When monoclinic TaAsO [P2_1/c] is calculated with r²SCAN, the cell volume per atom is 15.5 Å^3/atom. We ran GGA-PBE on a cubic Mo-Ru-Al compound MoRu2Al(110) slab [Fm-3m] (6.4 Å thin film) and found that its density of states within about 0.2 eV of the Fermi energy is 0.681 states/eV per atom. When an orthorhombic CoNiGeSi(110) slab [Pmm2] (6.7 Å thin film) is calculated with GGA-PBEsol, the workfunction is 4.80 eV. We ran MACE-MPA-0 (machine-learned potential) on a trigonal CrMoCN(11-20) slab [P3m1] (7.0 Å thin film) and found that its surface energy per unit area is 2.18 J/m^2. When a monoclinic Ni2GeSi(001) slab [P2_1] (14.1 Å thin film) is calculated with GGA-PBE, the mean nearest-neighbour distance is 2.331 Å, the distance between the top and bottom atomic planes of the slab is 13.43 Å and the separation of the closest pair of atoms is 2.212 Å. We ran LDA on the (11-20) surface of Pb2SSe [R-3m] (4.2 Å film) (remark: doubtful: it includes the strain energy of another functional's geometry) and found that its surface energy per unit area is 0.35 J/m^2. When orthorhombic Ti2GeO6 [C222] is calculated with MS2 (remark: doubtful: it includes the strain energy of another functional's geometry), the enthalpy of formation is -2.52 eV per atom. When a two-dimensional crystal of orthorhombic tantalum molybdenum sulfide (TaMoS4) [Pmmn] (2 layers thick) is calculated with r²SCAN+rVV10, the cleaving energy is 0.40 J/m^2. When neutral O in an interstitial position in orthorhombic SiSe2 [Ibam] (36 atoms per supercell) is calculated with PBE+D3(BJ), the calculated maximum gap around the Fermi energy is 1.581 eV and the calculated occupied-unoccupied gap is 1.581 eV. In experiments on undoped SiSe2 (phase not stated), the band gap is 2.4 eV. We ran PBE+D3(BJ) on Cl substituting for Te (site 3 of 3) in triclinic Sb4S3Te3 [P1] (sublattice concentration 1/9) and found that its energy of substitution is -0.35 eV. When the (100) surface of D022 VAl3 [I4/mmm] (5.6 Å film) is calculated with MACE-MPA-0 (machine-learned potential), the surface energy per unit area is 1.69 J/m^2. When a neutral Cd vacancy in MgCdSn2O6 [R3] (40-atom cell) is calculated with GGA-PBEsol, the mean radial displacement of the defect's first coordination shell (positive outward) is 0.080 Å and the greatest distance moved by any host atom is 0.170 Å. When orthorhombic SnC2Si5 [Amm2] is calculated with GFN1-xTB (tight binding) (remark: doubtful: the average over energy may be far from the value at the Fermi level itself, and can even change the other way), the density of states within about 0.4 eV of the Fermi energy is 0.196 states/eV per atom. When the (110) surface of tetragonal niobium phosphide (NbP) [I4_1md] (4.7 Å thin film) is calculated with WC, the workfunction is 4.55 eV. When orthorhombic Al3GaAs2N2 [Fmm2] is calculated with GGA-PBE, the density of states within about 0.4 eV of the Fermi energy is 0.143 states/eV per atom and the formation energy referenced to the P-4m2 phases of Ga2AsN and Al2AsN is -6.911 meV atom⁻¹. When cubic AlP is calculated with HSE, the calculated band gap is 2.29 eV. As measured, it has a band gap of 2.52 eV (0 K, indirect).